1. InGaZnO4 (space group P2/m), N–Li complex (N_O–Li_Zn), Ga and Zn ordered in rows, charge +3, spin 1/2, on the O site with 2 Ga and 2 Zn at a mean 1.99 Å, about C1 symmetry, nucleus: N with 2 O at 1.32 to 1.38 Å and 1 Li at 1.86 Å, part of the defect and with the most spin: r²SCAN on HSE06 geometries e²Qq/h (¹⁴N) 5.24 MHz, Voronoi spin population of the atom 0.605 electrons